Calculated properties

1. monoclinic LaMnN₄Sr [P2₁/m]: r2SCAN+SOC SOC-corrected r2SCAN band gap 1.40 eV
2. monoclinic MgNi₁₁ [C2/m]: DFT-r2SCAN (remark: metallic, and in good metals electrons carry most of the heat) ratio of bulk modulus to shear modulus 2.00, longitudinal sound velocity v_L 6.12 km s⁻¹, transverse acoustic velocity 3.35 km s⁻¹, mean sound velocity v_m 3.74 km s⁻¹, Debye temperature 502 K, minimum lattice thermal conductivity κ_min 1.5 W/(m K)
3. tetragonal Fe₂HfTi [P4/mmm]: DFT-r2SCAN compression modulus 191 GPa
4. tetragonal GeNi₆Si [P4/mmm]: DFT-r2SCAN DOS at E_F 0.52 per eV per atom
5. monoclinic CoCsO₈Re₂ [C2/m]: r2SCAN+U shifted to the HSE06 gap calculated E_onset − E_g 0.02 eV, lowest photon energy with direct absorption coefficient α_dir ≥ 10 μm⁻¹ 1.11 eV, direct absorption coefficient at 589 nm 3.2 per μm, limiting efficiency of a 0.5-micrometre-thick solar cell based on the direct absorption spectrum 20.9 %
6. cubic As₈Ga₇In [F4̄3m]: r2SCAN shifted to the HSE06 gap static refractive index n(0) 3.31, electronic part of the relative permittivity (ε_el) 10.9, n(589 nm) 3.79, lowest photon energy with direct absorption coefficient α_dir ≥ 1 μm⁻¹ 1.11 eV, calculated E_onset − E_g 0.05 eV, lowest photon energy with direct absorption coefficient α_dir ≥ 10 μm⁻¹ 2.49 eV
7. Y4AuC2S [P-6m2]: DFT-r2SCAN DOS at E_F 0.39 per eV per atom
8. KCu2H3P2O8F2 [C2/m]: DFT-r2SCAN compression modulus 47 GPa
9. monoclinic Ag₂PdSr₄ [C2/m]: DFT-r2SCAN ΔH_f -0.3 eV/atom
10. RaCdF4 [Cmc21]: r2SCAN+SOC SOC-corrected r2SCAN band gap 4.51 eV
11. BaPtUO6 [P-31c]: r2SCAN+SOC valence-band spin splitting 0.00 meV, linear spin-splitting coefficient for holes 0.00 eV Å, spin-splitting energy ΔE (CB) 0.00 meV, spin-splitting parameter α of the conduction band 0.00 eV Å
12. PuNi [Cmcm]: DFT-r2SCAN average volume per atom 20 Å3/atom
13. orthorhombic AlLaO₄Ra [P2₁2₁2₁]: DFT-r2SCAN radium electric field gradient (V_zz) 18.7 ×10²¹ V/m², η of the EFG at Ra 0.77, lanthanum electric field gradient (V_zz) 12.1 ×10²¹ V/m², η of the EFG at La 0.62, abs(C_Q) for La 60.2 MHz, highest La NQR frequency 12.4 MHz
14. tetragonal AlCa₂Ga₄Pd₃ [P4̄m2]: DFT-r2SCAN compression modulus 87 GPa
15. hexagonal AgCa₂P₃Zn₂ [P6₃/mmc]: DFT-r2SCAN Bader volume averaged over Ca sites 13.6 Å3, Bader volume averaged over Ag sites 20.6 Å3, Bader volume averaged over Zn sites 14.8 Å3, Bader volume averaged over P sites 27.4 Å3
16. ZrCuGe2 [P4/nmm]: DFT-r2SCAN reflectance at 450 nm 48 %, reflectance at 550 nm 56 %, reflectance at 633 nm 53 %, reflectance at 650 nm 53 %